When C$_7$H$_7$Cl$_2$CuN$_7$ (P-1, No. 2) (at 3 GPa) is calculated with r2SCAN+D3(BJ), the ρ is 2.217 g/cc, the mean distance to the closest neighbouring atom is 1.266 angstrom, the shortest Cl–neighbor distance in the first coordination shell is 2.173 angstrom and the relative volume change is -14.12 %.